r²SCANh run on BiGa7Nb8O32 [Cm] finished: E_form = -2.51 eV/atom
r²SCAN run on orthorhombic barium aluminate [No. 19] finished: E_form = -3.33 eV/atom [measured: BaAl2O4 (P63): formation enthalpy -2326 kJ/mol]
r²SCAN run on hexagonal HfGdB4 [No. 191] finished: E_form = -0.82 eV/atom
r²SCAN run on Ho2TaPt9 [P4/mmm] finished: E_form = -1.03 eV/atom
r²SCAN run on hexagonal Sn3Zr5H [No. 193] finished: E_form = -0.65 eV/atom
r²SCANh run on Zn2HfO4 [C2/m] finished: E_form = -2.53 eV/atom
optB88-vdW run on monoclinic Ca2TlCl5 [No. 14] finished: E_form = -2.35 eV/atom
r²SCAN run on orthorhombic Sn5Ir3La2 [No. 72] finished: E_form = -0.68 eV/atom
r²SCAN run on monoclinic cerium carbodiimide [No. 12] finished: E_form = -0.85 eV/atom
r²SCAN run on K3MnO4 [I-42m] finished: E_form = -1.83 eV/atom
HSE run on hexagonal Cd7CaO8 [No. 187] finished: E_form = -1.27 eV/atom
r²SCAN run on rhombohedral ordered In0.875Ga0.125AsF6 [No. 148] finished: E_form = -2.24 eV/atom